Simulation summary

According to rev-vdW-DF2, the reaction AlBrCl2* → AlBrCl* + Cl* on Al/Sc-terminated Al3Sc(111) has a Al-Cl distance in the transition state (breaking bond) of 2.81 Å, a magnitude of the transition state's imaginary frequency (rigid slab) of 38 cm-1, a net Bader charge on the adsorbate in the transition state of -1.25 e and a zero-point correction to the forward barrier of -0.01 eV.
According to rev-vdW-DF2, the reaction AlClF* → AlF* + Cl* on Al-terminated Al3Ti(110) has a Al-Cl distance in the transition state (breaking bond) of 3.16 Å, a magnitude of the transition state's imaginary frequency (rigid slab) of 75 cm-1, a net Bader charge on the adsorbate in the transition state of -0.97 e and a zero-point correction to the forward barrier of -0.02 eV.
According to rev-vdW-DF2, Cl transfer from adsorbed Al(acac)Cl to the Al/Co-terminated CoAl(110) surface to leave adsorbed Al(acac) (acac: acetylacetonate) has a Al-Cl distance in the transition state (breaking bond) of 2.63 Å, a magnitude of the transition state's imaginary frequency (rigid slab) of 60 cm-1, a net Bader charge on the adsorbate in the transition state of 0.41 e and a zero-point correction to the forward barrier of 0.04 eV.
According to rev-vdW-DF2, the reaction Al(CH3)2Cl* → Al(CH3)2* + Cl* on Al-terminated RuAl(100) has a Al-Cl distance in the transition state (breaking bond) of 3.73 Å, a magnitude of the transition state's imaginary frequency (rigid slab) of 16 cm-1, a net Bader charge on the adsorbate in the transition state of -0.44 e and a zero-point correction to the forward barrier of -0.02 eV.